| Compound | Symmetry | System | Method | Result |
|---|---|---|---|---|
| WP2 | C2/m | -3% biaxial strain in the (100) plane | r2SCAN+SOC | density of states within about 0.2 eV of the Fermi energy 0.274 states/eV per atom |
| GaZnTi₆ | Pm3̄ | - | SCAN | density of states within about 0.2 eV of the Fermi energy 0.723 states/eV per atom |
| AgGeSeS2 | C2/m | -1.5% biaxial strain in the (001) plane | r2SCAN+D3(BJ) | density of states within about 0.2 eV of the Fermi energy 0.572 states/eV per atom; strain energy E_s 1.665 meV atom⁻¹; average in-plane stress (tensile positive) -0.855 GPa |
| VRe2 | I4/mmm | - | optB88-vdW | density of states within about 0.2 eV of the Fermi energy 0.761 states/eV per atom; average band velocity magnitude at E_F 5.761 10⁵ m/s |
| GaNaTe₂ | P3̄m1 | - | PBEsol+D3(BJ)+SOC | density of states within about 0.2 eV of the Fermi energy 0.259 states/eV per atom; average band velocity magnitude at E_F 3.251 10⁵ m/s |
| HgAlSc₂ | Fm3̄m | - | r²SCAN | density of states within about 0.2 eV of the Fermi energy 0.743 states/eV per atom; average band velocity magnitude at E_F 3.173 10⁵ m/s |
| Ti₂VSe₆ | R3̄ | at the lattice parameters of SnTi₂Se₆ | rVV10 | density of states within about 0.2 eV of the Fermi energy 0.651 states/eV per atom; near-E_F spin polarization 79.22 %; maximum local spin moment 1.397 μB |
| Nb2W2CN3 | Pm | - | optB88-vdW | density of states within about 0.2 eV of the Fermi energy 0.255 states/eV per atom |
| GaAg | R3̄m | - | DFT-LDA | density of states within about 0.2 eV of the Fermi energy 0.342 states/eV per atom; average band velocity magnitude at E_F 10.84 10⁵ m/s |
| Au₂YSi₂ | I4/mmm | - | LAK | density of states within about 0.2 eV of the Fermi energy 0.216 states/eV per atom |
| NiHf₆Sb₂ | P6̄2m | at the lattice parameters of Hf₆NiGa₂ | HSE12s | density of states within about 0.2 eV of the Fermi energy 0.412 states/eV per atom |
| Ta₂CN | P3m1 | - | AM05 | density of states within about 0.2 eV of the Fermi energy 0.585 states/eV per atom; average band velocity magnitude at E_F 3.486 10⁵ m/s |
| LaHg3Al | I4mm | +1% biaxial strain in the (001) plane, other dimensions held | GGA-PBEsol | density of states within about 0.2 eV of the Fermi energy 0.428 states/eV per atom; strain energy E_s 2.252 meV atom⁻¹; average in-plane stress (tensile positive) 1.504 GPa |
| V₅Ta | Cmmm | - | DFT-LDA | density of states within about 0.2 eV of the Fermi energy 1.662 states/eV per atom |
| Nb5Ag | Cmmm | +1.5% uniaxial strain along [100] | GGA-PBEsol | density of states within about 0.2 eV of the Fermi energy 0.949 states/eV per atom; strain energy E_s 1.876 meV atom⁻¹; uniaxial stress (tension positive) 2.491 GPa |
| AlRuSc₂ | Fm3̄m | - | GGA-PBEsol | density of states within about 0.2 eV of the Fermi energy 0.550 states/eV per atom; average band velocity magnitude at E_F 4.676 10⁵ m/s; direction-averaged ω_p 4.392 eV; direction-averaged ρλ 12.29 10⁻¹⁶ Ω m² |